With G0W0@ωB97X-D3(BJ)//ωB97X-D3(BJ), we obtain for gaseous BCl2(NiPr2) (name: dichloro(diisopropylamino)borane) (remark: not checked against measurements) a binding energy of occupied level 18 (counted from the highest, with levels of like energy grouped) of 20.3 eV, a binding energy of occupied level 19 (counted from the highest, with levels of like energy grouped) of 22.7 eV, a binding energy of occupied level 20 (counted from the highest, with levels of like energy grouped) of 24.0 eV, a binding energy of occupied level 21 (counted from the highest, with levels of like energy grouped) of 24.9 eV, a binding energy of occupied level 22 (counted from the highest, with levels of like energy grouped) of 25.1 eV and a binding energy of occupied level 23 (counted from the highest, with levels of like energy grouped) of 25.6 eV.